Calculated properties

1. hexagonal Zr3PdAu2Zn3 (P-62m), (10-10) face, thickness t = 6.4 Å: DFT (PBEsol) E_surf 2.0 J/m2
2. rhombohedral MgZrO3 (R-3), (0001) face, thickness t = 9.4 Å: DFT (PBEsol) computed lowest direct band-gap energy E_dir 4.272 eV
3. ZrSSe (Pm), Ta substituting for Zr (next to 4 S and 2 Se), 1 in 8: MACE-MPA-0+D3(BJ) (machine-learned potential) substitution energy E_sub 1.6 eV
4. A15 V3Pt (Pm-3n), Pb_V, 1 out of 24: MACE-MPA-0 (machine-learned potential) substitution energy E_sub 2.3 eV
5. orthorhombic InI2 (Pnna): SG4 computed energy band gap 2.0 eV
6. tetragonal ordered Ga0.6Al0.4As (I-4m2), (100) face, thickness t = 6.0 Å: DFT (LDA) ionization potential 5.2 eV
7. Mg2Si3O8 (C2/m): hybrid DFT (HSE06) computed energy band gap 7.4 eV
8. In6AlP2As5 (R3m): SCAN+rVV10 (remark: doubtful: it includes the strain energy of another functional's geometry) ΔHf -0.3 eV/atom
9. tetragonal Pt8Te (I4/mmm), neutral V_Pt (next to 11 Pt and 1 Te), supercell of 27 atoms, under platinum-rich conditions: hybrid DFT (HSE06) (remark: doubtful: it includes the strain energy of another functional's geometry) defect formation energy 0.7 eV
10. Mo2SSe2Te, Br_S in a sheet, 25% Br-doped: mTASK (remark: doubtful) ionization potential 3.6 eV
11. rhombohedral BiFeO3, P_Bi, 1 out of 8: DFT (r2SCAN) total spin moment ms of the cell 0.000 Bohr magnetons, largest single-site spin moment (m_max) 3.902 Bohr magnetons
12. Cs2MoOF5, film, in (100) orientation,, ~10 Å thick ({110} of the parent cubic lattice), outermost F replaced by Br: DFT (PBEsol) net magnetization 0.1 μB/atom
13. cubic NbPtCu4 (F-43m), neutral V_Cu, supercell of 24 atoms: rMS-RPBEl (remark: doubtful: the average over energy may be far from the value at the Fermi level itself, and can even change the other way) DOS within ~0.4 eV of EF 0.446 states/eV per atom
14. ZrZn3 (P63/mmc), neutral Zr vacancy, 24-atom cell, Zn-rich: DFT (LDA) (remark: doubtful: it includes the strain energy of another functional's geometry) defect formation energy 1.4 eV
15. trigonal Ir2InO6 (P-31m), neutral N_i, 27-atom cell, μi = μi(pure element): mBEEF (remark: doubtful: it includes the strain energy of another functional's geometry) defect formation energy 3.1 eV
16. Sr2MnSi2O7 melilite, neutral V_O (site 1 of 3), supercell of 48 atoms: HSE12s computed largest energy gap near the Fermi level 4.566 eV, computed electronic gap between occupied and empty levels 4.566 eV, total spin moment ms of the cell 20 Bohr magnetons, largest single-site spin moment (m_max) 4.322 Bohr magnetons
17. MoWRu5Cu (Amm2): DFT (r2SCAN) average nearest-neighbor distance around Mo (CN = 12) 2.691 Å
18. tetragonal LuCrO4 (I41/amd): PBEsol+DMFT maximum long-time d-shell magnetic moment in the paramagnetic phase 0.932 Bohr magnetons, largest instantaneous d-electron local moment 1.805 Bohr magnetons, quasiparticle mass enhancement 2.064
19. tetragonal TiV5Pd2 (P-4m2), Ta_Ti, 1 out of 4: DFT (r2SCAN) DOS within ~0.4 eV of EF 1.161 states/eV per atom
20. orthorhombic FeCoSi (Pnma): DFT (LDA) (remark: doubtful: it includes the strain energy of another functional's geometry) ΔHf -0.5 eV/atom
21. orthorhombic Ba2Sc2O5 (Ima2), neutral V_O (6-fold site), supercell of 36 atoms: DFT (r2SCAN) (remark: doubtful) total spin moment ms of the cell 2 Bohr magnetons
22. NdPdGe2 (Cmcm): PET-OMat-S (machine-learned potential) ΔHf -0.8 eV/atom
23. ZnInNO (Pca21), neutral O vacancy, 32-atom cell: DD-RSH-CAM computed largest energy gap near the Fermi level 2.086 eV, computed electronic gap between occupied and empty levels 2.086 eV
24. trigonal In2GaAs2Sb (P-3m1), (10-10) face, thickness t = 13.6 Å: DFT (LDA) (remark: doubtful: it includes the strain energy of another functional's geometry) E_surf 0.7 J/m2